Computed values

Compound	Symmetry	System	Method	Work function [eV]	observed
hcp Al	P63/mmc	(10-11) surface, 10.9 Å film	DFT-PBE	3.9	Al (α-Al, fcc, Fm-3m): work function = 4.28 eV
Ti2SeS	P-6m2	(11-20) surface, 8.2 Å film	DFT-r2SCAN	3.8	-